Calculated properties

crystal & case & theory & lattice constant a [Å] & lattice constant c [Å] & density [g/cm³] & mean distance to the nearest neighbour [Å] & shortest distance from As to its first shell of neighbours [Å] & longest distance from As to its first shell of neighbours [Å] & expt. \\
\hline
chalcopyrite zinc tin diarsenide & -0.8% uniaxial strain along [001] & DFT-HSE06 & 5.900 & 11.70 & 5.447 & 2.516 & 2.483 & 2.615 & unstrained ZnSnAs2 (chalcopyrite, I-42d): a = 5.851, c = 11.704 Å (298 K), density 5.534 g/cm³ (X-ray) \\